DFT results

RPBE predicts that the Σ3 (111)[1-10] symmetric tilt grain boundary in bcc Mo (tension ⊥ GB, T = 0 K, fixed lateral cell, 30-site bicrystal, min. width 4.5 Å, GB–GB distance 14 Å, E_cut 520 eV, ε vs. clean bicrystal length, tension > 0) has a σ_n at ε = 18% of 31.9 GPa and a σ_n at ε = 21% of 33.9 GPa. r²SCAN gives Ge substituting for Cu at the Σ5 (210)[001] symmetric tilt grain boundary in fcc Cu (one Ge atom per 0.14 nm² of boundary, pulled along its normal at 0 K with the lateral lattice held, 30-site bicrystal 3.6 Å across at its narrowest with boundaries 12 Å apart, strain counted from the clean bicrystal's length, tension positive) (remark: not fully relaxed) a σ_n at ε = 14.25% of 8.9 GPa and a σ_n at ε = 15% of 9.6 GPa.